Simulation summary

At the HSE06 hybrid DFT level, N on O's site near the interface of amorphous Al2O3 on amorphous InGaZnO4 (6.6 Å into the amorphous InGaZnO4 from interface 2, at a site bonded to 2 Ga + 1 In + 1 Zn) (remark: one site in one model; a metastable level; includes a wider rearrangement of the stack; this method missed its lab check; includes rebonding) shows an optical (vertical) transition level ε_opt(0→-1) with respect to the valence band maximum of amorphous InGaZnO₄ of 3.21 eV, a structural relaxation energy after vertical charging, q = 0 to q = -1 of 2.20 eV and a configuration coordinate displacement ΔQ for the 0/-1 transition of 21.9 amu^½ Å.
At the HSE06 hybrid DFT level, interstitial O near the interface of a-SiO₂ on a-InGaZnO₄ (interface model 2) (distance to interface 2 = 1.1 Å, in a-SiO₂, local coordination 1 In + 1 O at q = +1, 3 In at q = -2) (remark: one site in one model; the defect moves or rebonds away from this site; its depth differs with its charge; this method missed its lab check; includes rebonding) shows an optical (vertical) transition level ε_opt(+1→0) with respect to the valence band maximum of amorphous InGaZnO₄ of 3.01 eV, a structural relaxation energy after vertical charging, q = +1 to q = 0 of 1.78 eV and a configuration coordinate displacement ΔQ for the +1/0 transition of 15.1 amu^½ Å.